Computed values

Compound  Symmetry  Theory  Band gap with spin-orbit coupling in r2SCAN [eV]
Pd3Sc2S6  Im-3m  r²SCAN with spin-orbit coupling  1.55